At the DFT (r2SCAN) level, TiMnNiAl in F-43m (at 600 K) shows a third-order anharmonic force in classically sampled thermal configurations as a percent of the harmonic force of 14, a percent 4-phonon contribution to τ⁻¹ of heat-carrying phonons of 10 and an off-diagonal contribution to lattice thermal conductivity in percent of 1.
According to DFT (r2SCAN), Cs2Zr(IO3)6 in No. 148 (temp. 300 K) has a third-order anharmonic force in classically sampled thermal configurations as a percent of the harmonic force of 16, a percent 4-phonon contribution to τ⁻¹ of heat-carrying phonons of 18 and an off-diagonal contribution to lattice thermal conductivity in percent of 32.